Calculated properties

LDA gives Ag2 Ca1 S2 in P3̄m1 a calculated minimum vertical band gap of 0.712 eV.
MACE-MPA-0 (machine-learned potential) predicts that a germanium dopant on an aluminum site (next to 9 Al and 3 Cr) in Al8 Cr5 in R3m (1 in 16) has an energy of substitution of 0.2 eV.
PBEsol predicts that ordered NaTaSe₀.₅S₁.₅(112̄0) surface in P3m1 (5.1 Å film) has a surface energy σ of 1.2 J/m².
PBEsol gives Al3 Rh1(0001) surface in P6₃/mmc (11.6 Å film) a surface energy σ of 1.6 J/m².
r2SCAN predicts that Al2 Ba1 Mg1 Si1 in Imm2 has a lattice parameter a of 4.592 Å, a unit-cell parameter b of 4.632 Å and a unit-cell parameter c of 11.13 Å.
MACE-MPA-0 (machine-learned potential) predicts that Ba2 Ca1 O6 Sr3 in C2 has an atomic volume of 18 A^3/atom.
rev-vdW-DF2 gives the (110) surface of Sr2Ir in Fm-3m (10.1 Å film) (remark: doubtful: it includes the strain energy of another functional's geometry) a surface energy σ of 0.8 J/m².
PBEsol+D3(BJ) gives As2 Ga2 In1 Sb1 in Imm2 a calculated band-gap energy of 0.0 eV.
HSE06 predicts that Ba1 Ca4 Sr2(112̄0) surface in P3m1 (10.0 Å film) has a density of states within about 0.2 eV of the Fermi energy of 1.083 states/eV per atom.
r2SCAN gives a neutral vacancy on the titanium sublattice (next to 8 Pd and 4 Ti) in Pd3 Ti4 V1 in P4/mmm (32-atom cell) (remark: doubtful) a total spin magnetic moment of the cell of 0.003 Bohr magnetons and a largest on-site spin moment of 0.001 Bohr magnetons.
HSE06 predicts that MnSnSe4 in P2/m has a density of states within about 0.2 eV of the Fermi energy of 0.106 states/eV per atom, a DOS spin polarization near EF of 82.96 % and a largest on-site spin moment of 3.798 Bohr magnetons.
LDA gives Bi1 Te1 U1(101) surface in P4/nmm (7.8 Å film) a net magnetization of 0.9 μB/atom.
HSE06 gives Cd substituting for In (site 4 of 5) in In5GaP2Sb4 in Pmm2 (1 in 10) (remark: doubtful) a total spin magnetic moment of the cell of 0.252 Bohr magnetons and a largest on-site spin moment of 0.108 Bohr magnetons.
r2SCAN predicts that a chromium dopant on a zirconium site (8-fold site) in D88 Zr₅Si₃ (5% Cr) has a density of states within about 0.4 eV of the Fermi energy of 0.526 states/eV per atom.
PET-OMAD-S (machine-learned potential) gives CuIn2Sn2 in C2/c (remark: without LO-TO splitting) a highest optical phonon frequency at Γ of 172 cm⁻¹.
TASK predicts that a nitrogen dopant on an oxygen site in Al1 C2 K1 O6 in R3̄ (16.7% N) (remark: doubtful) has a calculated largest spacing between adjacent energy levels near the Fermi level of 2.699 eV.
LDA gives Ba3 Mg2(101) surface in P4/mmm (8.4 Å film) an electron work function of 2.8 eV.
r²SCAN+SOC predicts that a neutral silicon antisite on the germanium site in Ge2 Si6 Ta1 Ti3 in C222 (24-atom cell) has a density of states within about 0.4 eV of the Fermi energy of 0.270 states/eV per atom.
PBEsol predicts that the (010) surface of SrCaAuZn in Amm2 (8.6 Å film) has a surface energy σ of 0.7 J/m².
r2SCAN gives Pt1 Se1 Sn1 in Pca2₁ an E_f of -0.6 eV atom⁻¹.
PBEsol predicts that a film with its surfaces parallel to the (010) planes of Al1 In2 Ir2 Ni1 Ti3 (about 13 Å thick (on the ordered crystal's own axes), with Mg for the outermost In) has an average nearest-neighbour interatomic distance of 2.522 Å, a thickness t measured between outermost atomic centres of 10.73 Å and a distance from a substituted site to the nearest host atom in the film of 2.656 Å.
PBEsol gives Au1 Mg1 Pd1 Zn1(110) surface in F4̄3m (8.8 Å film) a calculated band-gap energy of 0.0 eV.
HSE06 gives Br1 H1 Na2 O1(010) surface in P2₁/m (7.4 Å film) a surface energy σ of 0.3 J/m².
HSE06+D3(BJ) gives a two-dimensional (2D) nanosheet of Hf1 Se8 Ta1 Ti2 in C2/m (2 layers) a calculated band-gap energy of 0.0 eV.